Calculations on K2Cu2ZrTe4 (Fmm2) with r²SCAN+rVV10 yield a volume per atom of 28.9 Å3/atom. With GGA-PBEsol, we obtain for LiCa4Ag3 (Pmm2) a volume per atom of 26.6 Å3/atom. With r²SCANh, we obtain for Sr16Ge15RuO48 (Fm-3m) (remark: the magnetic order is undecided) a magnetic moment per atom of 0.03 μB/atom. With r²SCAN, we obtain for Sr8Hg8SeS15 (P1) a G-modulus of 8 GPa and a Young modulus of 21 GPa. With r²SCAN, we obtain for a ThMn2Co3(30-31) slab (P6/mmm) a γ_surf of 1.80 J/m^2. With r²SCAN, we obtain for Be15FeS16 (I-43m) (remark: the magnetic order is undecided) a magnetic moment per atom of 0.12 μB/atom. With r²SCAN, we obtain for Tb5Cu2Bi (I4/mcm) a G-modulus of 22 GPa and a Young modulus of 58 GPa. With the study of adsorption in BEEF-vdW (on RPBE's structures), we obtain for the (010) surface of Sc5Sb2 (Cmcm) a BEEF-vdW ensemble uncertainty in the O adsorption energy of 0.33 eV. With the study of a defect in HSE06 (with r²SCAN+rVV10's lattice and size correction), we obtain for Bi on Se's site in skippenite (Bi2TeSe2) (R-3m) a HSE06 donor charge transition level below the conduction band minimum of 0.65 eV, a defect acceptor charge transition level (CTL) relative to EV from the HSE06 hybrid functional of 0.51 eV and a depth of the deepest CTL from the closest band edge (HSE06 hybrid functional) of 0.51 eV. With r²SCAN, we obtain for Li3YN2 (Ia-3) a magnetic moment per atom of 0.00 μB/atom. With r²SCAN, we obtain for the (100) surface of Lu7Bi8ScO32 (I222) a γ_surf of 1.17 J/m^2. With r²SCAN+rVV10, we obtain for NdCrB4 (Pbam) (remark: 4f moments left out) a site magnetic moment (max.) of 1.82 μ_B, a net magnetization of 0.00 T, a magnitude of the spin polarisation of the Fermi-level density of states of 0.00 % and a lowest energy among non-FM spin configurations, referenced to FM of -257 meV per magnetic atom. Calculations on TiRhAs (Pnma) with LDA yield a bulk modulus B0 of 212 GPa. With GW (G0W0 from r²SCAN), we obtain for Ba5Ga4Se10 (Fmm2) (start: r²SCAN) a theoretical energy gap of 3.39 eV. Calculations on a La2Cu5Ga3(001) slab (P4mm) with r²SCAN yield a γ_surf of 1.28 J/m^2. Calculations on YSc3Ni4 (P21/m) with r²SCAN yield a G-modulus of 27 GPa and a Young modulus of 74 GPa. Calculations on Li5PtZn2 (Pbam) with r²SCAN yield a magnetic moment per atom of 0.00 μB/atom. With r²SCAN, we obtain for FeGa3 (iron trigallide) (P42/mnm) a ρ_calc of 7.08 g cm⁻³, an energy above the convex hull of competing phases of -18 meV/atom and an atomisation energy per atom of 3.40 eV/atom. With r²SCAN, we obtain for a CuPt-ordered GaAlAs2(01-15) slab (R3m) (remark: may be polar) a γ_surf of 1.05 J/m^2. Calculations on a SrGaSn(10-12) slab (P63/mmc) with r²SCAN+rVV10 yield an electron work function of 3.71 eV. With r²SCAN, we obtain for Zr2Co12Si7 (P-6) (remark: the magnetic order is undecided) a site magnetic moment (max.) of 1.29 μ_B, a net magnetization of 0.00 T, a magnitude of the spin polarisation of the Fermi-level density of states of 0.00 % and a lowest energy among non-FM spin configurations, referenced to FM of -3 meV per magnetic atom. Calculations on a Nd2Co2Al(001) slab (Immm) with r²SCAN (remark: on (001), next to Al, Co and Nd) yield a N2 dissociation barrier relative to the adsorbed molecule at the r2SCAN level of 0.71 eV, a dissociative chemisorption energy of N2 with fragments on neighbouring sites at the r²SCAN level of -1.67 eV and a transition-state (TS) energy for N2 splitting at the r2SCAN level of -0.123 eV. With r²SCAN+U, we obtain for Ni6GeO8 (Fm-3m) an E_form of -1.39 eV/atom. Calculations on AcNiAl (P213) with r²SCAN yield a bulk modulus B0 of 66 GPa. Calculations on ThTa2O7 (Imma) with r²SCAN yield a bulk modulus B0 of 154 GPa. Experiment gives Cr8O21 (P-1) a formation enthalpy of -4677.7 kJ/mol (298 K). With r²SCAN+U, we obtain for Cr8O21 (P-1) an E_form of -1.69 eV/atom. Calculations on a Be interstitial in MoN2 (molybdenum dinitride) (P-6m2) with r²SCAN (remark: may include the filling of a band) yield a binding energy of a single interstitial Be atom of -3.51 eV. With r²SCAN, we obtain for SmPd2Si (Pnma) an E_form of -0.98 eV/atom. Calculations on the (201) surface of Hf3P (P42/n) with r²SCAN yield a γ_surf of 2.12 J/m^2. Calculations on Li3CrV2O6 (C2/m) with r²SCAN yield a theoretical energy gap of 0.64 eV. With r²SCAN, we obtain for Mn2ScO6 (P-31m) a site magnetic moment (max.) of 2.31 μ_B, a net magnetization of 0.64 T, a magnitude of the spin polarisation of the Fermi-level density of states of 100 % and a lowest energy among non-FM spin configurations, referenced to FM of 23 meV per magnetic atom. Calculations on SrMg8Zn4 (I4/mmm) with r²SCAN yield a magnetic moment per atom of 0.00 μB/atom.